Simulation summary

When TcBa2LiH6 (P-3m1, No. 164) is calculated with r²SCAN, the K/μ is 1.68, the longitudinal elastic wave velocity (v_l) is 3.84 km s⁻¹, the transverse speed of sound is 2.21 km s⁻¹, the average speed of sound is 2.46 km s⁻¹, the characteristic Debye temperature Θ is 309 K and the minimum lattice thermal conductivity κ_min is 0.82 W/m-K.
When RhLa2Ge3 (P6/mmm, No. 191) is calculated with r²SCAN (remark: metallic, and in good metals electrons carry most of the heat), the K/μ is 1.71, the longitudinal elastic wave velocity (v_l) is 4.67 km s⁻¹, the transverse speed of sound is 2.68 km s⁻¹, the average speed of sound is 2.97 km s⁻¹, the characteristic Debye temperature Θ is 312 K and the minimum lattice thermal conductivity κ_min is 0.69 W/m-K.